| compound | symmetry | theory | result |
|---|---|---|---|
| CsBe2AcF8 | R-3 | r²SCAN shifted to the HSE06 gap | refractive index at long wavelengths 1.43; electronic permittivity 2.04; refractive index at 589 nm 1.43; birefringence at long wavelengths 0.001; birefringence at 589 nm 0.001; Abbe number 110 |
| Cs2ThBr6 | Fm-3m | r²SCAN+rVV10 | calculated band gap 4.47 eV |